Calculated properties

SrRhO$_4$ (space group C2/c, no. 15) was studied in DFT (r2SCAN), where its average nearest-neighbor distance around Rh (CN = 6) equals 1.928 Å.
Within hybrid DFT (HSE06), arsenopyrite-type RhP2 (space group P21/c) is found to have an average nearest-neighbor distance around Rh (CN = 6) of 2.349 Å.